TaSe₂ (space group R3̄m, #166), (0001)-oriented surface, Se-terminated, with Ta beneath; r2SCAN+rVV10; γ_surf: 0.19 J m-2